r2SCAN+U+rVV10 gives LaFeSnO₅ (P2₁, no. 4) a volume of 13 Å^3/atom.
r2SCAN predicts that YFe₄Al₈ (I4/mmm, no. 139) has a shear modulus of elasticity of 89 GPa and a Young's modulus of elasticity of 213 GPa.
r2SCAN+rVV10 predicts that GeSi₂Te₅ (P2₁/c, no. 14) has a ΔHf of -0.1 eV/atom.
r2SCAN+U gives the (10-14) surface of MnTiO3 (R3c) an E_surf of 1.3 J/m².